crystal	symmetry	method	shear elastic modulus [GPa]	Young's modulus E [GPa]	experiment
ZrMnSi2	Immm	DFT-r2SCAN	111	262	-
AuGeTe	No. 31	r2SCAN+rVV10	14	38	-
fcc copper	-	r2SCAN+rVV10	60	162	shear modulus = 45 GPa (291 K), Young's modulus = 125 GPa (annealed)
intermetallic BaCuBi	No. 194	DFT-r2SCAN	28	70	-
C15 HfCo2	Fd-3m	DFT-r2SCAN	90	232	-
As₆O₆S₂	No. 2	DFT-r2SCAN	4	10	-
ordered LaSe₁.₇₅S₀.₂₅	No. 1	DFT-r2SCAN	36	92	-
SiSeS	P21/c	r2SCAN+D4	9	22	-
WMoO4	P21/c	r2SCAN+U	99	259	-
mercury gallium oxide (HgGa₂O₄)	No. 227	DFT-r2SCAN	50	137	-
barium tungsten oxide (Ba₂W₃O₁₀)	No. 12	r2SCAN+rVV10	71	182	-
SnAsTe₃	No. 160	r2SCAN+rVV10	13	36	-
YPd5Hg2	I4/mmm	DFT-r2SCAN	40	110	-
InTa7O19	P-6c2	r2SCAN+rVV10	55	152	-
iron rhodium germanide (Fe₄RhGe)	No. 123	DFT-r2SCAN	93	238	-
RaNb7O9	P4/mmm	DFT-r2SCAN	132	328	-
MnP-type ruthenium monophosphide	-	DFT-r2SCAN	101	260	-
chromium titanium tantalum oxide (CrTiTaO₆)	No. 113	r2SCAN+U	117	300	-
V₃SCl₇	No. 156	r2SCAN+rVV10	16	40	-
ordered Ta₂Se₀.₅S₀.₅	No. 99	r2SCAN+rVV10	60	148	-
barium manganese ruthenium oxide (BaMn₂Ru₄O₁₁)	No. 15	DFT-r2SCAN	77	202	-
cubic magnesium silicide	-	r2SCAN+rVV10	52	120	shear modulus = 47.6 GPa (Voigt average from measured stiffnesses), Young's modulus = 117 GPa
strontium indium arsenide (SrInAs)	No. 62	r2SCAN+rVV10	24	60	-
vanadium selenide (V₅Se₄)	No. 12	DFT-r2SCAN	42	102	-